{"compound": "rhombohedral SnMg2GeO6", "space_group": "R3, rhombohedral", "system": "under uniaxial strain of +2% in the [11-20] direction, other dimensions fixed", "method": "revPBE+D3", "remark": "doubtful", "hole mass (harmonic mean over directions) [m_e]": 2.019}